{"compound": "amorphous InGaZnO4 surface with 6.9 OH groups per nm²", "system": "band of the symmetric N-C stretch of CH2 bonded to C and N (mixed with the N-Si stretch of SiH2 bonded to N and O; rock of CH3 bonded to C; the lower in wavenumber of 2 such; one mode per cell) at the reacting site before the step O-H* + O-SiH2(NEt2)* → (O)2SiH2* + HNEt2 (earlier: SiH2(NEt2)2 binds at O-H and loses NEt2 as HNEt2), 1.2 nm² cell", "method": "DFT (PBEsol)", "remark": "not checked against measurements; one small patch, and a learned potential made the glass", "infrared intensity (per cell, field normal to the surface) [km/mol]": 0.0}
{"compound": "bare Cu(111) surface", "system": "band of the bend of CH bonded to two C (mixed with the bend of CH bonded to two C and Cu; the 6th highest in wavenumber of 8 such; one mode per cell) at the reacting site after the step aniline → NHPh* + H* (aniline dissociates at a bond to H), 0.9 nm² cell", "method": "DFT (PBEsol)", "remark": "not checked against measurements; the product may have lower forms", "infrared intensity (per cell, field normal to the surface) [km/mol]": 0.7}
{"compound": "Ge(111), with one H on each top Ge atom", "system": "band of the Mo-Cl stretch of Cl bonded to Mo (mixed with the skeletal bend at Mo bonded to Cl, Ge and two O; one mode per cell) at the reacting site after the step Ge-H* + MoO2Cl2 → Ge-MoO2Cl* + HCl, 1.2 nm² cell", "method": "rev-vdW-DF2", "remark": "not checked against measurements; the product may have lower forms", "infrared intensity (per cell, field normal to the surface) [km/mol]": 15}
{"compound": "hydroxylated α-cristobalite SiO2(101) (single silanols, 4.9 OH/nm²)", "system": "band of the symmetric C-H stretch of CH3 bonded to Si (3 modes per cell) at the reacting site before the step O-SiMe3* + SiH(NMe2)3 → O-SiH(NMe2)2* + SiMe3(NMe2) (earlier: SiMe3(NMe2) binds at O-H and loses NMe2 as HNMe2), 1.6 nm² cell", "method": "r2SCAN+rVV10", "remark": "not checked against measurements", "infrared intensity (per cell, field normal to the surface) [km/mol]": 2.2}